DFT results

When luzonite-type InGa$_3$N$_4$ is calculated with derived from a search for surface states (r2SCAN), the share of the crystal's semilocal gap that the face keeps is 91 %.
We ran HSE06 hybrid DFT on Na$_2$ZnNiO$_4$ in C2/c, #15 and found that its theoretical least direct gap is 2.49 eV.